oxygen interstitial close to the amorphous Al₂O₃/amorphous In₃GaZn₂O₈ interface, interface 2, 6.2 Å into a-In₃GaZn₂O₈, bonds to 1 In + 2 O (q = +2) and to 2 In + 1 Zn (q = -2); HSE06 (remark: one site in one model); net spin moment of the cell at charge 0 0.00 μ_B; d(O–O), shortest bond of the O atom, q = 0 1.448 Å; q_IAO(O), charge state 0 -0.47 e
O on C's site near the interface of SiO2 on the polar faces of 4H-SiC, 0.5 Å into the 4H-SiC from interface 1, the Si face, (0001), of 4H-SiC against SiO2, at a site bonded to 4 Si; HSE06 (remark: one site in one model; its depth differs with its charge); net spin moment of the cell at charge +1 1 μ_B; closest-neighbor bond length of the O atom, to Si, charge state +1 1.818 Å; q_IAO(O), charge state +1 -0.79 e; largest Hirshfeld-projected spin on any one atom, an Si atom, charge state +1 0.51 μ_B
O_i near the Al₂SiO₅/GaN(0001) interface, 0.0 Å into the amorphous Al2SiO5 from interface 2, the N face, (000-1), of GaN against Al2SiO5, bonded to 1 Al + 3 Ga at charge +2, bonded to 1 Ga + 2 Si at charge -2; HSE06 (remark: one site in one model); net spin moment of the cell at charge -2 0.00 μ_B; closest-neighbor bond length of the O atom, to Si, charge state -2 1.593 Å; q_IAO(O), charge state -2 -0.88 e
N_O with added F near the a-Al₂O₃/a-InGaZnO₄ interface, at a depth of 0.2 Å in amorphous InGaZnO₄ from interface 1; HSE06 (remark: one site in one model; its depth differs with its charge); net spin moment of the cell at charge +5 1 μ_B; largest Hirshfeld-projected spin on any one atom, an N atom, charge state +5 0.42 μ_B